We ran optB88-vdW on a neutral P-site vacancy in Pa3P4 (I-43d) (28-atom cell) and found that its density of states N(E) averaged over approximately E_F ± 0.4 eV is 1.631 states/eV per atom.
When BaPbO2 (Pmc2_1) is calculated with rSCAN (remark: doubtful), the m_h* (harmonic average over directions) is 0.522 m_e.
We ran HSE06+D3 on ordered In0.5Ga0.5Se (Pmm2) and found that its theoretical lowest direct bandgap is 1.491 eV.
When SrInGeH (P3m1) is calculated with AM05, the V/N is 21 Å³/atom.
When Rb2NaHgF6 (I4/m) is calculated with r²SCAN, the density of states N(E) averaged over approximately E_F ± 0.4 eV is 0.492 states/eV per atom.
We ran r²SCAN+SOC on the (110) facet of AgCu4 (P4/mmm) (7.6 Å film) and found that its density of states N(E) averaged over approximately E_F ± 0.2 eV is 0.322 states/eV per atom.
We ran PET-OMat-S (machine-learned potential) on Ti6MnP2 (P-62m) and found that its V/N is 15 Å³/atom.
When MoWIn2O8 (P-1) is calculated with PBEsol (remark: doubtful: two programs disagree under PBEsol), the maximum spin magnetic moment on a single atom is 0.839 Bohr magnetons.